rev-vdW-DF2//r2SCAN+rVV10 run on SiMe3(NHSiMe3) adsorbed on hydroxylated α-Al2O3(0001), with 15.3 bridging OH per nm², coverage 0.73 per nm², intact (remark: not checked against measurements) finished: adsorption energy E_ads (negative = exothermic) = -0.69 eV
RPBE-D3//r2SCAN+rVV10 run on F2 adsorption on fluorinated β-Ga2O3(010) (2.9 F_t and 8.7 F_br per nm²), non-dissociative adsorption, θ = 0.73 nm⁻² (remark: not checked against measurements; the surface is metastable, as it has a lower form; at best metastable, as a reacted form is lower in r2SCAN+rVV10) finished: adsorption energy E_ads (negative = exothermic) = -0.06 eV
optB88-vdW//rev-vdW-DF2 run on CH3CHCH2 adsorbed on Mo(111) (remark: the same calculation in rev-vdW-DF2 missed its lab check) finished: E_ads (negative if bound) = -1.46 eV, formation energy (reference species: CH4(g), H2(g)) = 1.34 eV
vdW-DF2 run on RuCp2 adsorbed on bare Co(0001), coverage 1.19 per nm², intact (remark: the same calculation in r2SCAN+rVV10 missed its lab check; at best metastable, as a reacted form is lower in r2SCAN+rVV10) finished: adsorption energy E_ads (negative = exothermic) = -0.48 eV
optB88-vdW//rev-vdW-DF2 run on F adatom on Ir(111) already carrying 3.9 C atoms/nm², in-plane cell area 1.03 nm² (remark: the same calculation in rev-vdW-DF2 missed its lab check on clean surfaces; the search may have missed a lower arrangement of the layer) finished: E_ads (negative if bound) = -3.56 eV, ΔE_ads relative to the clean surface (positive = weaker adsorption) = 0.05 eV
RPBE-D3//r2SCAN+rVV10 run on CF2 adsorbed on bare InP(110), coverage 0.68 per nm², intact (remark: the same calculation in r2SCAN+rVV10 missed its lab check; a bond of the surface opens) finished: adsorption energy E_ads (negative = exothermic) = -0.97 eV
RPBE-D3//r2SCAN+rVV10 run on SiH2(NEt2)2 adsorbed on amorphous HfO2 with 6.7 OH per nm², non-dissociative adsorption, θ = 0.42 nm⁻² (remark: not checked against measurements; one small patch, and a learned potential made the glass) finished: adsorption energy E_ads (negative = exothermic) = -1.33 eV
rev-vdW-DF2 run on CH3OH adsorbed on the Al/Sc termination of Al3Sc(111) (remark: this method missed its lab check) finished: E_ads (negative if bound) = -0.90 eV, ΔE_form with CH4, H2O and H2 gases as the energy reference = 0.28 eV
HSE06-D3//r2SCAN+rVV10 run on HfCp2Me2 adsorbed on diamond(100)-(2×1), with one H on each dimer atom, non-dissociative adsorption, θ = 0.99 nm⁻² (remark: not checked against measurements) finished: adsorption energy E_ads (negative = exothermic) = -0.65 eV
vdW-DF2 run on SiF4 adsorbed on bare W(110), coverage 0.88 per nm², intact (remark: the same calculation in r2SCAN+rVV10 missed its lab check; partly dissociated, with a bond stretched by over 18%; at best metastable, as a reacted form is lower in r2SCAN+rVV10) finished: adsorption energy E_ads (negative = exothermic) = -0.31 eV
HSE06-D3//r2SCAN+rVV10 run on AlMe3 adsorbed on bare In0.5Ga0.5As(110), coverage 0.69 per nm², intact (remark: the same calculation in r2SCAN+rVV10 missed its lab check; the alloy is an ordered stand-in; counts from the monomer, though the vapour can be largely dimers) finished: adsorption energy E_ads (negative = exothermic) = -1.47 eV
r2SCAN+rVV10 run on aniline adsorbed on hydroxylated anatase TiO2(001), with 4.7 terminal OH per nm², coverage 0.78 per nm², intact (remark: not checked against measurements; the real surface's reconstruction is left out) finished: adsorption energy E_ads (negative = exothermic) = -1.07 eV
r2SCAN+rVV10 run on BuNH2 adsorbed on amorphous SiO2 with 2.1 OSiMe3 and 2.1 OH per nm², non-dissociative adsorption, θ = 0.69 nm⁻² (remark: not checked against measurements; distant slab atoms move, so it may depend on the cell's size; one small patch, and a learned potential made the glass; the surface is metastable, as it has a lower form) finished: adsorption energy E_ads (negative = exothermic) = -1.00 eV
rev-vdW-DF2 run on cyclo[CH(SiCl3)CHCHCHCH] adsorbed on Si-terminated ZrSi2(021) (axes c < a < b) (remark: this method missed its lab check) finished: E_ads (negative if bound) = -1.49 eV, formation energy relative to HCl(g), SiH4(g), CH4(g) and H2(g) = 1.95 eV
rev-vdW-DF2 run on HF on an initially clean (110) surface of RuAl, non-dissociative adsorption, θ = 1.00 nm⁻² (remark: the same calculation in r2SCAN+rVV10 missed its lab check; at best metastable, as a reacted form is lower in r2SCAN+rVV10) finished: adsorption energy E_ads (negative = exothermic) = -0.26 eV
optB88-vdW//rev-vdW-DF2 run on SiH3OCH3 adsorbed on Si-terminated TaSi2(10-12) (remark: the same calculation in rev-vdW-DF2 missed its lab check) finished: E_ads (negative if bound) = -1.10 eV, formation energy relative to CH4(g), H2O(g), SiH4(g) and H2(g) = -0.69 eV